First-principles data

compound	symmetry	method	result
lithium monosilicide (LiSi)	Fd-3m, cubic	r2SCAN	net moment 0.00 μB/atom
TiW(001) slab	Cmmm, orthorhombic	r2SCAN	surface energy 2.67 J/m2